DFT results

revTPSS gives tellurium at the indium position (Te_In) in zincblende indium(III) arsenide [No. 216] (1 in 16) (remark: doubtful: it includes the strain energy of another functional's geometry) a substitution energy E_sub of 2.42 eV.

rVV10 gives germanium at the antimony position (Ge_Sb) (site 3 of 4) in triclinic antimony sulfide [No. 2] (1 in 16) a substitution energy E_sub of 0.75 eV.

r²SCAN+rVV10 gives tantalum at the niobium position (Ta_Nb) in cubic NbMnFeAl [No. 216] (1 in 8) a substitution energy E_sub of 0.04 eV.

SevenNet-0 (machine-learned potential) predicts that zinc at the titanium position (Zn_Ti) in cubic TiCu₂Al [No. 225] (1 in 8) has a substitution energy E_sub of 0.90 eV.

PET-OMat-S (machine-learned potential) gives molybdenum at the vanadium position (Mo_V) (site 2 of 4) in monoclinic HfTa₃V₄C₈ [No. 6] (1 in 8) a substitution energy E_sub of 0.91 eV.

HSE06 hybrid DFT gives antimony at the germanium position (Sb_Ge) (site 6 of 7) in monoclinic Ge₇S₂Se₂Te₃ [No. 8] (1 in 28) (remark: doubtful: it includes the strain energy of another functional's geometry) a substitution energy E_sub of 0.92 eV.

PET-OMAD-S (machine-learned potential) predicts that antimony at the sulfur position (Sb_S) in trigonal NbMo₃SSe₇ [No. 156] (1 in 4) (remark: doubtful: it includes the strain energy of another functional's geometry) has a substitution energy E_sub of 1.72 eV.

LAK gives bismuth at the zinc position (Bi_Zn) in zinc metasilicate ilmenite (1 in 8) (remark: doubtful: it includes the strain energy of another functional's geometry) a substitution energy E_sub of 5.70 eV.

r²SCAN+D3(BJ)-ATM predicts that lanthanum at the barium position (La_Ba) in hexagonal BaPtCu [No. 187] (1 in 8) has a substitution energy E_sub of -0.68 eV.

HSE06 hybrid DFT gives chromium at the ruthenium position (Cr_Ru) in trigonal LaRuSbO₆ [No. 149] (1 in 6) a substitution energy E_sub of -2.86 eV.

HSE06 hybrid DFT predicts that phosphorus at the arsenic position (P_As) (next to 2 Al and 2 B) in tetragonal AlBAs₂ [No. 115] (1 in 16) (remark: doubtful: it includes the strain energy of another functional's geometry) has a substitution energy E_sub of -0.30 eV.

DFT-LDA gives iodine at the sulfur position (I_S) in trigonal HfSnS₂Te₂ [No. 164] (1 in 8) (remark: doubtful: it includes the strain energy of another functional's geometry) a substitution energy E_sub of 0.32 eV.

DFT (PBEsol) gives indium at the gallium position (In_Ga) (site 3 of 3) in orthorhombic Ba₂MgGa₄Al₃ [No. 21] (1 in 12) a substitution energy E_sub of 0.21 eV.

r²SCAN+rVV10 gives germanium at the aluminum position (Ge_Al) (site 3 of 5) in tetragonal Sr₂MgAl₇ [No. 115] (1 in 28) (remark: doubtful: it includes the strain energy of another functional's geometry) a substitution energy E_sub of 0.03 eV.

r²SCAN+rVV10 predicts that iron at the platinum position (Fe_Pt) in tetragonal PtAu₂ [No. 139] (1 in 9) (remark: doubtful) has a substitution energy E_sub of -0.11 eV.

r2SCAN meta-GGA predicts that zinc at the nickel position (Zn_Ni) (next to 4 Co and 8 Ni) in tetragonal CoNi₆Cu [No. 123] (1 in 24) has a substitution energy E_sub of -0.11 eV.

MACE-MPA-0 (machine-learned potential) predicts that Ge substituting for Ga (site 1 of 2) in CaGa4O7 [C2/c] (1 in 8) has a substitution energy E_sub of 1.44 eV.

r2SCAN meta-GGA predicts that chlorine at the selenium position (Cl_Se) in hexagonal Zr₂Se [No. 194] (1 in 8) has a substitution energy E_sub of 0.90 eV.

MS0 gives magnesium at the zinc position (Mg_Zn) in hexagonal LaZnIn [No. 186] (1 in 8) (remark: doubtful: it includes the strain energy of another functional's geometry) a substitution energy E_sub of 0.43 eV.

BLYP predicts that Ir substituting for Ru in Ba2LaRuO6 [P-1] (1 in 4) (remark: not the ground state; doubtful: it includes the strain energy of another functional's geometry) has a substitution energy E_sub of 0.78 eV.

r2SCAN meta-GGA gives aluminum at the magnesium position (Al_Mg) (next to 3 Se and 1 Te) in trigonal Mg₂Cd₄Se₅Te [No. 156] (1 in 8) a substitution energy E_sub of 2.29 eV.

SCAN+rVV10 gives tantalum at the titanium position (Ta_Ti) in cubic TiAuAl [No. 216] (1 in 8) (remark: doubtful: it includes the strain energy of another functional's geometry) a substitution energy E_sub of 1.72 eV.

r2SCAN meta-GGA gives chlorine at the sulfur position (Cl_S) (site 1 of 5) in monoclinic CdZn₅S₅Se [No. 8] (1 in 15) a substitution energy E_sub of 1.15 eV.

DFT (PBEsol) predicts that sulfur at the tellurium position (S_Te) in indium monotelluride-II (1 in 16) (remark: doubtful) has a substitution energy E_sub of -0.06 eV.

r2SCAN meta-GGA predicts that Ta substituting for W in W4MoO12 [I4/mmm] (1 in 8) (remark: doubtful) has a substitution energy E_sub of -2.85 eV.

SevenNet-l3i5 (machine-learned potential) gives germanium at the tantalum position (Ge_Ta) in hexagonal Ba₄Ta₂O₉ [No. 176] (1 in 4) a substitution energy E_sub of 6.22 eV.

LAK predicts that zirconium at the tantalum position (Zr_Ta) in tetragonal TaSiC₂ [No. 115] (1 in 8) (remark: doubtful: it includes the strain energy of another functional's geometry) has a substitution energy E_sub of -0.40 eV.

HSE06 hybrid DFT gives selenium at the sulfur position (Se_S) in cubic ordered Mg₀.₇₅Cd₀.₂₅S [No. 215] (1 in 16) a substitution energy E_sub of 0.29 eV.

vdW-DF-C09 predicts that tantalum at the tungsten position (Ta_W) (site 2 of 2) in monoclinic W₂TiMoSe₈ [No. 8] (1 in 4) (remark: doubtful: it includes the strain energy of another functional's geometry) has a substitution energy E_sub of -0.86 eV.

r2SCAN meta-GGA predicts that Sb substituting for Hg (next to 1 Se and 3 Te) in Cd4Hg2Se3Te3 [P3m1] (1 in 6) (remark: doubtful) has a substitution energy E_sub of 1.70 eV.

HSE06 hybrid DFT gives selenium at the sulfur position (Se_S) (4-fold site) in orthorhombic YCuS₂ [No. 62] (1 in 16) (remark: doubtful: it includes the strain energy of another functional's geometry) a substitution energy E_sub of 0.37 eV.

PET-MAD-S 1.6 (machine-learned potential) predicts that scandium at the titanium position (Sc_Ti) in rhombohedral ordered Hf₀.₇₅Ti₀.₂₅Al₂ [No. 160] (1 in 4) has a substitution energy E_sub of -0.31 eV.